{"formula": "low-density amorphous InGaZnO₄ (5.24 g/cm³)", "case": "Ga atom (bonded to 4 O at 1.79 to 1.86 Å), melt-quench model no. 5, without defects", "xc": "HSE06 on r2SCAN geometries", "remark": "such values missed their lab check; a learned potential made the glass", "quadrupole coupling C_Q of ⁷¹Ga [MHz]": 15.2}